TASK predicts that Sn on In's site near the interface of amorphous Al2O3 on amorphous In3GaZn2O8 (2.4 Å into the amorphous In3GaZn2O8 from interface 1) (remark: one site in one model; shallow levels aren't counted) has an equilibrium charge state over the entire bandgap of amorphous In3GaZn2O8 of 1 e.